Calculated properties

crystal; system; functional; remark; result
adsorbate-free amorphous Al2O3; top Al atom (originally bonded to 3 O) carrying 2 CF3COO (the surface has 2 H on its O atoms), 1.11 nm² supercell; r2SCAN+rVV10; one patch of a glass that a learned potential made; "q_Bader(Al) 2.60 e; total ligand charge from Bader analysis -1.80 e; outward shift of the Al atom 0.73 Å; bond length from the Al atom to its nearest bonded surface atom 1.76 Å; number of remaining Al–surface bonds 3"
Al on Ti's site in a stack of monoclinic HfO2(010) between TiN(001) electrodes with 7.5 more O per nm²; interface 1, first electrode layer from the oxide, 5 nitrogen and 1 oxygen neighbours, N = 9.4×10¹³ cm⁻²; PBEsol; one site in one model; Bader partial charge of Al 2.46 e